compound & case & theory & remark & result \\
\hline
OH-terminated amorphous SiO2 (4.1 OH nm⁻²) & reaction Mo(MeCp)(CO)2(NO) → Mo(MeCp)(CO)(NO)* + CO (Mo(MeCp)(CO)2(NO) = dicarbonyl(methylcyclopentadienyl)(nitrosyl)molybdenum) at a full inhibitor layer of acetic acid (bound by AcOH + OH* → C2H3O2* + H2O; 3.4 per nm²), less one molecule per cell,, 1.45 nm² cell, gas at 10 Pa & transition-state theory on optB88-vdW//r2SCAN+rVV10 & not checked against measurements; an unconfirmed saddle; one patch of a glass that a learned potential made; the slab has a lower form; with estimated vibrations & common logarithm of the forward reaction rate coefficient (per second, from the adsorbed state) at 250 °C -4.3 \\
clean a-HfO2 surface & reaction Ru(PhEt)(Et-chd) → Ru(PhEt)* + Et-chd (Ru(PhEt)(Et-chd) = (1-ethyl-1,4-cyclohexadiene)(ethylbenzene)ruthenium), 1.19 nm² cell, gas at 10 Pa & transition-state theory on optB88-vdW//r2SCAN+rVV10 & not checked against measurements; one patch of a glass that a learned potential made & Arrhenius activation energy for product desorption into the gas phase at 250 °C 0.98 eV; base-10 logarithm of the product desorption rate constant in s⁻¹ at 250 °C 7.4 \\
clean copper (111) surface & reaction [C6H6N]* + NiCp2 → C5H5* + [C6H6N]Ni(C5H5) (NiCp2 = bis(cyclopentadienyl)nickel) at a full inhibitor layer of aniline (bound by aniline → C6H6N* + ½ H2; 5.4 per nm²), less one molecule per cell,, 1.48 nm² cell, gas at 10 Pa & transition-state theory on rev-vdW-DF2//r2SCAN+rVV10 & not checked against measurements; a higher saddle may lie on the way; a lower path may exist; an inhibitor lifts off the surface, over an unknown barrier; from a constrained structure, not a true saddle; with estimated vibrations & common logarithm of the forward reaction rate coefficient (per second, from the adsorbed state) at 250 °C -18.6 \\
bare TiN(100) slab & reaction [CH3O3S]* + Mo(CO)6 → [CH3O3S]Mo(CO)5* + CO at a full inhibitor layer of methanesulfonic acid (bound by MeSO3H → CH3SO3* + ½ H2; 5.6 per nm²), 1.78 nm² cell & r2SCAN+rVV10 & - & Bader partial charge on the reacting O atom in the transition-state structure -1.40 e; Bader partial charge on the reacting Mo atom in the transition-state structure 1.41 e; Bader partial charge on the reacting C atom in the transition-state structure 1.18 e \\
clean ruthenium (0001) surface & reaction Ru(tmm)(CO)3 → C7H5O3Ru* + H* (by C-H scission; Ru(tmm)(CO)3 = tricarbonyl(trimethylenemethane)ruthenium) at a full inhibitor layer of hexafluoroacetylacetone (enol) (bound by Hhfac → C5HO2F6* + ½ H2; 2.5 per nm²), less one molecule per cell,, 1.57 nm² cell & r2SCAN+rVV10 & the inhibitors move aside, over an unknown barrier & reacting C–Ru bond distance at the saddle point 2.07 angstrom \\
clean tungsten (110) surface & bis(acetylacetonato)dioxomolybdenum adsorbed on a full inhibitor layer of acetylacetone (enol) (bound by Hacac → C5H7O2* + ½ H2; 2.7 per nm²), less one molecule per cell,, 1.48 nm² cell, gas at 10 Pa & transition-state theory on r2SCAN+rVV10 & not checked against measurements; with estimated vibrations & log10 of the equilibrium fractional coverage of the molecular (non-dissociated) precursor state at 250 °C, ignoring its reactions 0.0 \\